Computed values

LiNbO3-type FeInO3
functional: r²SCAN+U
largest local moment: 3.93 μB
magnetization: 0.00 T
lowest energy among non-FM spin configurations, referenced to FM: -162 meV per magnetic atom

AlMn3Nb3Si2 (P-62m)
functional: r2SCAN
remark: the magnetic order is undecided
largest local moment: 3.24 μB
magnetization: 0.75 T
magnitude of the spin polarisation P at the Fermi energy: 23 %
lowest energy among non-FM spin configurations, referenced to FM: 0.0 meV per magnetic atom

H7La4 (P-43m)
functional: r2SCAN
remark: the magnetic order is undecided
largest local moment: 0.03 μB
magnetization: 0.04 T
magnitude of the spin polarisation P at the Fermi energy: 5 %

ZnFeAl2Te6 (P2)
functional: r²SCAN+rVV10
largest local moment: 3.10 μB
lowest energy among non-FM spin configurations, referenced to FM: -64 meV per magnetic atom

NaO5V2 (Pmmn)
functional: r²SCAN+U
largest local moment: 0.39 μB
magnetization: 0.00 T
lowest energy among non-FM spin configurations, referenced to FM: -8 meV per magnetic atom

LiMn5Te6 (P-31m)
functional: r2SCAN
largest local moment: 4.37 μB
magnetization: 0.18 T
magnitude of the spin polarisation P at the Fermi energy: 52 %
lowest energy among non-FM spin configurations, referenced to FM: -57 meV per magnetic atom

KBaLaScInN4 (P4/nmm)
functional: r2SCAN
remark: the magnetic order is undecided
largest local moment: 0.08 μB
magnetization: 0.02 T
magnitude of the spin polarisation P at the Fermi energy: 60 %
lowest energy among non-FM spin configurations, referenced to FM: -0.1 meV per magnetic atom

FeMgNiO6Ru (R3)
functional: r2SCAN
largest local moment: 3.64 μB
magnetization: 0.00 T
lowest energy among non-FM spin configurations, referenced to FM: -182 meV per magnetic atom

As2CrSnSr (P4/nmm)
functional: r2SCAN
largest local moment: 3.03 μB
magnetization: 0.00 T
magnitude of the spin polarisation P at the Fermi energy: 0.00 %
lowest energy among non-FM spin configurations, referenced to FM: -14 meV per magnetic atom

CrO6Sc2Zn (P2_1/c)
functional: r²SCAN+U
remark: the magnetic order is undecided
largest local moment: 1.62 μB
magnetization: 0.21 T
lowest energy among non-FM spin configurations, referenced to FM: 0.0 meV per magnetic atom

Ir2O7Sn (Pm)
functional: r²SCAN+rVV10
remark: the magnetic order is undecided
largest local moment: 0.63 μB
magnetization: 0.03 T
magnitude of the spin polarisation P at the Fermi energy: 2 %
lowest energy among non-FM spin configurations, referenced to FM: -15 meV per magnetic atom

Cr2GeO5 (P-3m1)
functional: r²SCAN+U
largest local moment: 2.37 μB
magnetization: 0.00 T
lowest energy among non-FM spin configurations, referenced to FM: -11 meV per magnetic atom

Li7S6Ti2 (R-3)
functional: r2SCAN
remark: the magnetic order is undecided
largest local moment: 1.15 μB
magnetization: 0.15 T
lowest energy among non-FM spin configurations, referenced to FM: 0.0 meV per magnetic atom

Al2InO6Ti (Pna2_1)
functional: r²SCAN+U
remark: the magnetic order is undecided
largest local moment: 0.67 μB
magnetization: 0.11 T
lowest energy among non-FM spin configurations, referenced to FM: 0.0 meV per magnetic atom

Y9C (C2221)
functional: r2SCAN
largest local moment: 0.49 μB
magnetization: 0.25 T
magnitude of the spin polarisation P at the Fermi energy: 21 %

Mn2Ru3Zr (P-3m1)
functional: r2SCAN
largest local moment: 3.67 μB
magnetization: 0.00 T
magnitude of the spin polarisation P at the Fermi energy: 0.00 %
lowest energy among non-FM spin configurations, referenced to FM: -104 meV per magnetic atom

FeRbTe2 (I-4m2)
functional: r2SCAN
largest local moment: 3.44 μB
magnetization: 0.00 T
lowest energy among non-FM spin configurations, referenced to FM: -365 meV per magnetic atom

Ru2VO4F2 (Pnnm)
functional: r²SCAN+U
largest local moment: 1.41 μB
magnetization: 0.00 T
magnitude of the spin polarisation P at the Fermi energy: 0.00 %
lowest energy among non-FM spin configurations, referenced to FM: -21.9 meV per magnetic atom

CoY (P6_3/mmc)
functional: r2SCAN
largest local moment: 1.36 μB
magnetization: 0.00 T
magnitude of the spin polarisation P at the Fermi energy: 0.00 %
lowest energy among non-FM spin configurations, referenced to FM: -42.1 meV per magnetic atom
experimental value: CoY (amorphous): saturation moment per atom 0.3 μB (film, 4.2 K)

Fe2HPt (I4mm)
functional: r2SCAN
largest local moment: 2.83 μB
magnetization: 0.00 T
magnitude of the spin polarisation P at the Fermi energy: 0.00 %
lowest energy among non-FM spin configurations, referenced to FM: -17 meV per magnetic atom

VMoF8 (P-1)
functional: r²SCAN+U+rVV10
remark: the magnetic order is undecided
largest local moment: 1.53 μB
magnetization: 0.00 T
lowest energy among non-FM spin configurations, referenced to FM: 0.0 meV per magnetic atom

CCo3Ga (Pm-3m)
functional: r2SCAN
largest local moment: 0.99 μB
magnetization: 0.65 T
magnitude of the spin polarisation P at the Fermi energy: 2 %
lowest energy among non-FM spin configurations, referenced to FM: 17 meV per magnetic atom

NiO6SiW (P-1)
functional: r²SCAN+U
remark: the magnetic order is undecided
largest local moment: 1.71 μB
magnetization: 0.11 T
lowest energy among non-FM spin configurations, referenced to FM: -3 meV per magnetic atom

MoNi2Se5 (P2/c)
functional: r²SCAN+rVV10
largest local moment: 0.51 μB
magnetization: 0.02 T
magnitude of the spin polarisation P at the Fermi energy: 14 %